Simulation summary

InGaZnO4 (amorphous, low density, 5.53 g/cm³), In atom (bonded to 5 O at 2.05 to 2.22 Å), no defects, quench #3 by DFT (r2SCAN) (remark: such values missed their lab check, which had only other elements; a learned potential made the glass) -> quadrupole coupling C_Q of ¹¹⁵In 150 MHz, field-gradient asymmetry η 0.82